Within HSE06 ΔSCF on r²SCAN geometries, a Ga atom (with a share of the trapped electrons; neighbours O at 1.87, 1.88 and 1.93 Å; nearest metal In at 2.66 Å; 2.78 Å from the defect) at interstitial H (charge -1; as a hydroxyl; nearest metals Zn at 2.4 Å, Zn at 2.4 Å, Zn at 2.5 Å, In at 2.7 Å and Ga at 2.8 Å) in amorphous InGaZnO4 (remark: not checked against measurements; a learned potential made the glass; metals trap two of the electrons, and in HSE06 such forms are almost never as stable as charge +1; includes a lasting rearrangement of the glass; without the cell's charged background, about 0.2 eV higher per unit of positive charge) is found to have a Ga 2p core-level shift (CLS) from the mean Ga binding energy in the pristine film of -0.21 eV.